Simulation summary

PET-OMat-S (machine-learned potential) gives Si2CGe in P3m1 ((11-20) plane strained biaxially by -0.8%) a V/N of 15.1 Å³ per atom. GGA-PBEsol gives NaSbS3 in R3c a V/N of 22.5 Å³ per atom. MACE-MPA-0 (machine-learned potential) gives Co8Ta3Ti in P-4m2 a V/N of 12.7 Å³ per atom. GGA-PBEsol gives W2Si3C5 in I-4m2 a V/N of 11.4 Å³ per atom.